r2SCAN+rVV10 run on SrCaTi2O6 [Pmn21] finished: E_form = -3.50 eV atom⁻¹
r2SCAN+rVV10 run on PtSeS [P2/m] finished: volume per atom = 20.1 Å3/atom